{"compound": "rhombohedral antimony triiodide", "space_group": "R-3, no. 148", "system": "zirconium substituting for antimony (Zr_Sb)", "method": "r²SCAN+rVV10 with HSE06 band edges", "number of unpaired electrons per defect of charge +1": 0.00, "number of unpaired electrons per defect of charge 0": 1, "number of unpaired electrons per defect of charge -1": 0.00, "number of unpaired electrons per defect of charge -2": 1}
{"compound": "Zn2Ti3O8", "space_group": "P4332", "system": "Ti vacancy", "method": "r²SCAN with HSE06 band edges", "E_ZPL (hole capture, initial charge -2) [eV]": 2.38, "lattice relaxation energy for hole capture by the -2 charge state [eV]": 1.58, "PL peak position for radiative hole capture by the -2 charge state [eV]": 0.80, "emission FWHM at room temperature for hole capture in charge state -2 [eV]": 0.68}
{"compound": "Ba4TiSb4", "space_group": "P42/nmc, no. 137", "system": "titanium vacancy (V_Ti)", "method": "r²SCAN+rVV10 with HSE06 band edges", "remark": "further charges may be stable", "(2+/0) thermodynamic transition level above the valence band edge [eV]": 0.21, "(2+/0) thermodynamic transition level below the conduction band edge [eV]": 0.88, "(0/2-) thermodynamic transition level above the valence band edge [eV]": 0.66, "(0/2-) thermodynamic transition level below the conduction band edge [eV]": 0.42, "(2-/4-) thermodynamic transition level above the valence band edge [eV]": 0.86, "(2-/4-) thermodynamic transition level below the conduction band edge [eV]": 0.23}
{"compound": "kesterite-type Cu2ZnGeTe4 (101)", "system": "outermost layer Cu, subsurface Te, Cu, Te and Ge", "method": "r²SCAN+rVV10", "vacuum work function [eV]": 4.0}
{"compound": "Nb2Co7 (111)", "space_group": "Fmmm, no. 69", "system": "outermost layer a half layer of Co, subsurface Nb", "method": "r2SCAN", "mean in-plane tensile surface stress [N/m]": 2.6}
{"compound": "MgCd2ZnTe4", "space_group": "I-4", "system": "Al on Mg's site, in the growth that favours it most", "method": "r²SCAN+rVV10 with HSE06 band edges", "formation energy in the +1 charge state with the Fermi level at the valence band maximum [eV]": -1.11, "formation energy in the 0 charge state with the Fermi level at the valence band maximum [eV]": 1.01, "formation energy in the -1 charge state with the Fermi level at the valence band maximum [eV]": 3.50}
{"compound": "YbPo (110)", "space_group": "Fm-3m, no. 225", "system": "outermost layer a half layer of YbPo, subsurface YbPo", "method": "r²SCAN+rVV10", "surface formation energy [J m⁻²]": 0.7}
{"compound": "diamond cubic silicon", "space_group": "Fd-3m, no. 227", "system": "substitutional carbon adjacent to hydrogen in an interstitial position (C_Si–H_i)", "method": "HSE06", "(+/0) thermodynamic transition level above the valence band edge [eV]": 0.23, "donor ionization energy (+/0) [eV]": 0.91, "acceptor ionization energy (0/-) [eV]": 1.11, "(0/-) thermodynamic transition level below the conduction band edge [eV]": 0.04}